Task: estimate the r2SCAN result for lithium interstitial in amorphous Ti₄₂Si₈N₅₀ (initially placed in the largest voids and relaxed, averaged over sites) (remark: a learned potential made the glass).
Answer: Bader charge of Li at its equilibrium site 0.88 e, V_Bader(Li) at the energy minimum 3.2 Å3, magnetic moment of Li at rest 0 μ_B and first-neighbour distance of the Li atom at its local energy minimum 2.00 Å

Task: estimate the r2SCAN result for Al_Ge-Liᵢ in diamond-cubic Ge (at the measured lattice, charge 0, atom: Li with 1 Al at 2.55 Å and 9 Ge at 2.55 to 2.87 Å, part of the defect).
Answer: net Bader charge on Li in the ground state 0.84 e